Simulation summary

According to r²SCAN+rVV10, CsHg₂Br (No. 11) has a m_e* (2° from [100]) of 0.21 mₑ, a m_e* along b of 0.31 mₑ and an electron effective mass in a direction tilted 2 degrees from the perpendicular to the ab plane of 2.8 mₑ.

According to r²SCAN+rVV10, FrTiSe₂ (No. 15) has an electron effective mass along the c axis of 0.62 mₑ.

According to r2SCAN meta-GGA, K₂GeTeO₆ (No. 146) has an in-plane electron effective mass m*_ab of 0.44 mₑ and an electron effective mass along the c axis of 0.86 mₑ.

According to r²SCAN+rVV10, C11H15N5O2 (P-1) has a m_e* (18° from [100]) of 10 mₑ and an electron effective mass in a direction tilted 17 degrees from the perpendicular to the ab plane of 30 mₑ.

At the r2SCAN meta-GGA level, Cs₂Li₂B₂P₄O₁₅ (No. 2) shows a conduction-band effective mass at 20° from [111] of 0.51 mₑ, a conduction-band effective mass at 26° from [10−1] of 0.54 mₑ and a conduction-band effective mass at 26° from [1−10] of 0.57 mₑ.

At the r2SCAN meta-GGA level, AgVF₆ (No. 148) shows an in-plane electron effective mass m*_ab of 8.8 mₑ and an electron effective mass along the c axis of 16 mₑ.

At the r²SCAN+rVV10 level, Rb₃Pr₃ZrS₈ (No. 166) shows an in-plane electron effective mass m*_ab of 0.52 mₑ and an electron effective mass along the c axis of 1.7 mₑ.

According to r²SCAN+rVV10, CsUH2Cl8 (P-1) has a conduction-band effective mass at 6° from [110] of 6.3 mₑ, a m_e* (4° from [001]) of 16 mₑ and a conduction-band effective mass at 19° from [1−10] of 48 mₑ.

At the r2SCAN meta-GGA level, Cu₃Ti₂Nb₂O₁₂ (No. 12) shows a m_e* (8° from a*) of 1.3 mₑ, a m_e* along b of 1.7 mₑ and a m_e* (8° from [001]) of 2.0 mₑ.

According to r²SCAN+rVV10, SrGdAuSe3 (Cmcm) has an electron effective mass along [100] of 0.36 mₑ, a m_e* along b of 1.0 mₑ and an electron effective mass along the c axis of 3.8 mₑ.

At the r²SCAN+rVV10 level, Ga₂SbTe₄ (No. 126) shows an in-plane electron effective mass m*_ab of 0.37 mₑ and an electron effective mass along the c axis of 0.19 mₑ.

At the r²SCAN+rVV10 level, BaAg₂SiTe₂S₂ (No. 5) shows a m_e* (8° from a*) of 0.37 mₑ, a m_e* (8° from [001]) of 0.55 mₑ and a m_e* along b of 0.56 mₑ.